1. BaAgTeF in P4/nmm: DD-r²SCANH with spin-orbit coupling excess of the least direct gap over the band gap by DD-r2SCANH 0.00 eV
2. CsAuO2 in Cmcm: DD-r²SCANH with spin-orbit coupling excess of the least direct gap over the band gap by DD-r2SCANH 0.34 eV
3. LiMg$_{4}$GaO$_{6}$ in P3$_{1}$12, no. 151: DD-r²SCANH with spin-orbit coupling excess of the least direct gap over the band gap by DD-r2SCANH 0.00 eV
4. CsSbS$_{2}$ in C2/c, no. 15: DD-r²SCANH with spin-orbit coupling excess of the least direct gap over the band gap by DD-r2SCANH 0.00 eV
5. Cs$_{2}$RbCl$_{3}$ in P$\bar{3}$m1, no. 164: DD-r²SCANH with spin-orbit coupling excess of the least direct gap over the band gap by DD-r2SCANH 0.00 eV
6. LuSBr in P4/nmm, no. 129: DD-r²SCANH with spin-orbit coupling excess of the least direct gap over the band gap by DD-r2SCANH 0.00 eV
7. RbPaF$_{6}$ in Fm$\bar{3}$m, no. 225: DD-r²SCANH with spin-orbit coupling excess of the least direct gap over the band gap by DD-r2SCANH 0.00 eV
8. Cs$_{3}$AlO$_{3}$ in P2$_{1}$/c, no. 14: DD-r²SCANH with spin-orbit coupling excess of the least direct gap over the band gap by DD-r2SCANH 0.00 eV